First-principles data

a CuMg2InSe4(001) slab in Cm (outermost layer Mg, subsurface Se, from the bulk band edges) was studied in HSE, where its VBM depth below vacuum equals 4.95 eV. an Ag2Ga2TeSe3(001) slab in C2 (outermost layer Se, subsurface Ga, from the bulk band edges) was studied in r2SCAN+rVV10, where its VBM depth below vacuum equals 5.63 eV. Within HSE, the (130) surface of Ca3As4 in Fdd2 (ending in 2 As over 3 Ca, from the bulk band edges) is found to have a VBM depth below vacuum of 4.31 eV. Within HSE, a SrRuTaO6(10-11) slab in P312 (outermost layer 2 O, subsurface Ta, from the bulk band edges) is found to have a VBM depth below vacuum of 7.62 eV. Within HSE, a (001) slab of matsubaraite (Sr4Ti5Si4O22) in C2/m (outermost layer 2 O, subsurface Sr2Si, from the bulk band edges) is found to have a VBM depth below vacuum of 7.01 eV. a CsUO2(SeO3)Cl(011) slab in P21/c (outermost layer Cl, subsurface O, from the bulk band edges) was studied in HSE, where its VBM depth below vacuum equals 8.10 eV. an In2GeS4(100) slab in Pnma (outermost layer S, subsurface Ge, from the bulk band edges) was studied in HSE, where its VBM depth below vacuum equals 6.10 eV. a Na2Mn(SO4)2(111) slab in C2/c (outermost layer Na, subsurface O, from the bulk band edges) was studied in r2SCAN+U, where its VBM depth below vacuum equals 5.47 eV.